Simulation summary

Within HSE06 on r2SCAN+rVV10 geometries, an unsupported 2-cation-layer HfO₂ (100) slab cleaved from the monoclinic P21/c phase (clean surface) (remark: not checked against measurements) is found to have a specific surface energy (mean of both faces) of 1.68 J/m2, an energy with respect to the bulk monoclinic (P21/c) phase of 1426.4 meV per cation and an absolute electrostatic potential energy difference between the vacuum regions on either side of the slab of 0.00 eV. a free-standing (111) film of 5 cation layers cut from monoclinic (P21/c) ZrO2 (with 1 × (O replaced by 2 Cl) on each face per 49 Å² cell) was studied in PBEsol on r2SCAN+rVV10 geometries (remark: not checked against measurements), where its specific surface energy (mean of both faces, relative to the crystal and free HCl and H2O at 0 K) equals 0.82 J/m2, its excess energy over the bulk monoclinic (P21/c) polymorph and free HCl and H₂O molecules at 0 K equals 253.5 meV per cation, its ΔE_rxn per O exchanged for 2 Cl (clean-slab reference, HCl consumed, H₂O formed, negative if favored) equals -1.422 eV and its absolute electrostatic potential energy difference between the vacuum regions on either side of the slab equals 0.34 eV. Within r2SCAN+rVV10, a free-standing (100) slab of polar orthorhombic (Pca21) Hf₀.₅Zr₀.₅O₂ with 6 cation layers (unpassivated surfaces, 2×1 in-plane supercell, polar direction c, Hf and Zr ordered in alternate layers) (remark: not checked against measurements) is found to have a specific surface energy (mean of both faces) of 1.87 J/m2, an energy with respect to the bulk monoclinic (P21/c) phase of 533.7 meV per cation, a parent-crystal ΔE vs. bulk monoclinic (P21/c) of 38.7 meV per cation and an electron potential energy in vacuum outside the positive polar surface minus that outside the negative one of -0.72 eV.